First-principles data

AlGeO3 (space group C2/m, No. 12) by G0W0 from r2SCAN, with spin-orbit coupling where it matters, at 300 K -> density-of-states mass of the holes by G0W0 2.57 mₑ
W5V5Si6 (space group Cm, No. 8) by r²SCAN -> shear modulus 140 GPa, Young's modulus 352 GPa
Hf4CoBaK3O12(10-12) slab (space group P3m1, No. 156) by r2SCAN+rVV10 (remark: may be polar) -> surface energy 1.1 J/m²
TiTa4W4Sn (space group R3m) by r²SCAN -> bulk modulus 222 GPa
Hf(CN2)2 (space group Fddd) by PBEsol -> energy of formation -0.5 eV per atom
SnRh (space group P-62m, No. 189) by r2SCAN, harmonic -> lowest optical phonon at Γ (negative if imaginary) by r2SCAN 92 cm⁻¹, highest phonon at Γ without the LO shift by r2SCAN 249 cm⁻¹, lowest phonon among the waves that double the cell (negative if imaginary) by r2SCAN 41 cm⁻¹, most imaginary phonon (negative, or 0 if there is none) by r2SCAN 0 cm⁻¹, top of the phonon spectrum by r2SCAN 273 cm⁻¹, mean phonon frequency by r2SCAN 146 cm⁻¹
Si2ON2 (space group Cmc21), (221) surface by r²SCAN (remark: may be polar) -> surface energy 2.6 J/m²
Cu2K4O3 (space group P-1, No. 2) by r2SCAN+U -> bulk modulus 29 GPa
TaVO5 (space group Cc) by r2SCAN+U -> energy of formation -2.8 eV per atom
NbTaK2O6 (space group R3m, No. 160) by HSE06 -> calculated least direct gap 3.73 eV, density 5.81 g/cm³, energy above competing phases 4 meV/atom
RuNi2Zr2GdSb3 (space group P3m1, No. 156) by r²SCAN -> bulk modulus 120 GPa
Zr4LiS7 (space group R3m, No. 160) by r2SCAN+rVV10, from the Fermi surface -> mean plasma frequency 3.18 eV
Sn4Pt4HfLu3(001) slab (space group I-42m, No. 121) by r²SCAN -> surface energy 1.5 J/m²
As2S3 (space group C2) by r2SCAN+rVV10 -> net moment 0.0 μB per atom
K3Ta3O12B2(10-10) slab (space group P-62m, No. 189) by r²SCAN -> surface energy 1.1 J/m²
ZnSb2 (space group Pna21), carriers: electrons by PBEsol, with HSE06's band energies -> size of the Seebeck coefficient with 10¹⁸ electrons per cm³, by that model 440 μV/K, electrons' density-of-states mass on HSE06's bands 1.00 mₑ
Ti3Ru3SiP2 (space group P-62m) by r2SCAN+rVV10 -> energy of formation -1.1 eV per atom
Sn2CaSrO6(100) slab (space group Pmc21, No. 26) by r²SCAN -> surface energy 1.3 J/m²
CdMgTe2 (space group I-42d, No. 122) by r2SCAN+rVV10 -> bulk modulus 40 GPa
Sc3SrTe6(131) slab (space group C2/m, No. 12) by PBEsol -> surface energy 0.4 J/m²
PbSr3Se2S2 (space group P4/mmm, No. 123), start: r²SCAN, carriers: holes by G0W0 from r2SCAN -> hole mass by G0W0, in the lightest direction 0.14 mₑ, hole mass by G0W0, in the heaviest direction 0.26 mₑ, assured density-of-states mass of the holes by G0W0 0.16 mₑ, complexity factor of the holes by G0W0 0.9, assured complexity factor of the holes by G0W0 0.9
Tc4MoSi3(321) slab (space group I4/mcm, No. 140) by r²SCAN -> work function 4.5 eV
Li2Sn2Te3 (space group R-3m) by r2SCANh -> calculated least direct gap 1.19 eV, calculated band gap with spin-orbit coupling 0.96 eV, density 5.25 g/cm³, energy above competing phases 41 meV/atom
D0a Ni3Ta by r²SCAN -> energy of formation -0.3 eV per atom
Al4Be2Ni (space group Cmcm, No. 63) by r²SCAN -> energy of formation -0.1 eV per atom
Pt3CaO6 (space group Immm, No. 71) by Boltzmann equation in r2SCAN (remark: without scattering by electrons) -> ratio of the best direction's lattice thermal conductivity to the worst's at 300 K by the Boltzmann equation in r2SCAN 5.01, lattice thermal conductivity in its worst direction at 300 K by the Boltzmann equation in r2SCAN 7.51 W/(m K), mean lattice thermal conductivity at 300 K by the Boltzmann equation in r2SCAN 18.81 W/(m K)
CuPd2Sr3 (space group P-3m1, No. 164) by r2SCAN, for the best-conducting or the mean polarisation (remark: above a zero of ε1 at 0.99 eV that is too damped to count) -> energy of the lowest plasmon for the best-conducting or the mean polarisation 9.75 eV
GaZnGeN3 (space group Pna21, No. 33) by r²SCAN -> lattice thermal conductivity along a at 300 K by the Boltzmann equation in r2SCAN 60.44 W/(m K), lattice thermal conductivity along b at 300 K by the Boltzmann equation in r2SCAN 68.97 W/(m K), lattice thermal conductivity along c at 300 K by the Boltzmann equation in r2SCAN 78.03 W/(m K), free path beyond which half of the heat is carried at 300 K by the Boltzmann equation in r2SCAN 582.2 nm, mean lattice thermal conductivity with one isotope of each element at 300 K by the Boltzmann equation in r2SCAN 74.53 W/(m K), share of the heat-carrying phonons' scattering that is by four-phonon collisions at 300 K by the Boltzmann equation in r2SCAN 3.4 %
BeZnTe2 (space group P-4m2, No. 115) by r²SCAN -> shear modulus 32 GPa, Young's modulus 80 GPa
Sc2SrS4 (space group Pnma, No. 62) by HSE06 -> energy of formation -2.2 eV per atom
CdAgSbSe4(100) slab (space group I-4, No. 82) by r2SCAN+rVV10 -> ionization potential 5.5 eV
Mg4Ru3OsB16 (space group Pm) by r2SCAN+rVV10 -> volume 9 Å³ per atom